Calculated properties

Q: What does r²SCAN give for VCr2(001) (#139) (12.9 Å thick layer) (remark: doubtful)?
A: The net magnetic moment is 0.5 μB/atom.

Task: estimate the r²SCAN+rVV10 result for the (010) surface of CrPd2Au6 (C2/m) (7.9 Å film) (remark: not the ground state).
Answer: net magnetic moment 0.5 μB/atom

Task: estimate the BLYP+U+SOC result for DyCuSn (P63mc).
Answer: net magnetic moment 1.7 μB/atom

Task: estimate the LDA+U result for Cs2NaCrF6 (#225).
Answer: net magnetic moment 0.3 μB/atom

Q: What does PBEsol+SOC give for beta-Co?
A: The net magnetic moment is 1.6 μB/atom.
Experiment gives Co (Fm-3m) a saturation moment per atom of 1.7 μB (close-packed cubic).

Q: What does r²SCAN give for the (010) surface of Rb2P2MnS6 (P21/c) (12.2 Å film)?
A: The net magnetic moment is 0.5 μB/atom.

Task: estimate the HSE result for CoCrAs2(100) (#31) (3.5 Å thick layer).
Answer: net magnetic moment 1.2 μB/atom

Q: What does HSE give for the (11-20) surface of PtNi2Cu3 (P3m1) (3.9 Å film)?
A: The net magnetic moment is 0.4 μB/atom.

Q: What does HSE12s give for CaGdLi2Pb2 (C2/m)?
A: The net magnetic moment is 1.2 μB/atom.

Q: What does GGA-PBEsol give for VMoF6 (P4/mmm) (remark: doubtful: two programs disagree under PBEsol)?
A: The net magnetic moment is 0.6 μB/atom.

Task: estimate the GGA-PBEsol result for the (001) surface of FeTi2O5 (Cmcm) (10.0 Å film).
Answer: net magnetic moment 0.5 μB/atom

Task: estimate the HSE result for CsCuF3(100) (#127) (9.7 Å thick layer).
Answer: net magnetic moment 0.2 μB/atom

Q: What does HSE give for the (001) surface of Fe3Pt4Ni2 (C2/m) (7.6 Å film)?
A: The net magnetic moment is 1.5 μB/atom.

Q: What does HSE give for a thin (11-20)-oriented layer of Ti2SnN (slab thickness of about 8 Å, indexed in the ordered cell, Sn atoms nearest the surface replaced with Si)?
A: The net magnetic moment is 0.1 μB/atom.

Q: What does HSE give for SrMn2F6(010) (#12) (4.1 Å thick layer) (remark: not the ground state)?
A: The net magnetic moment is 1.1 μB/atom.

Q: What does HISS give for MgVI4 (#10)?
A: The net magnetic moment is 0.5 μB/atom.

Q: What does LDA give for Sr2NiO3Cl(100) (#129) (7.6 Å thick layer)?
A: The net magnetic moment is 0.1 μB/atom.

Q: What does vdW-DF2 give for MnAuZn2 (#119)?
A: The net magnetic moment is 0.9 μB/atom.

Task: estimate the r²SCAN result for Fe2Pd6Au(010) (#69) (11.4 Å thick layer).
Answer: net magnetic moment 0.9 μB/atom

Q: What does GGA-PBEsol give for Cs2MoOBr5 (#107)?
A: The net magnetic moment is 0.1 μB/atom.

Task: estimate the GGA-PBEsol result for a (110) film of Co2PtNi2 (about 7 Å thick (on the ordered crystal's own axes), with Mn for the outermost Pt).
Answer: net magnetic moment 1.4 μB/atom

Q: What does rVV10 give for a sheet of UNI (P4/nmm) (1 layer)?
A: The net magnetic moment is 0.7 μB/atom.

Task: estimate the LDA result for Fe4Ni(10-11) (#166) (8.4 Å thick layer).
Answer: net magnetic moment 2.3 μB/atom

Task: estimate the HSE result for a thin (010)-oriented layer of Mn2GeO4 (about 14 Å thick, with zinc in place of the outermost manganese).
Answer: net magnetic moment 1.0 μB/atom